Simulation summary

tungsten aluminum boride MAB phase by DFT-r2SCAN → magnetic moment 0.0 μB/atom
Cs2Pt3Te2Se2 (R3m) by DFT-PBE → volume 36 Å³/atom
Y3InO (Pm-3m) by DFT-PBEsol → product of λ and the phonons' mean square energy 207 meV², logarithmic mean energy of the phonons that couple 19.0 meV
Ni3GeTe2 (P63/mmc) by r2SCAN+rVV10 → magnetic moment 0.0 μB/atom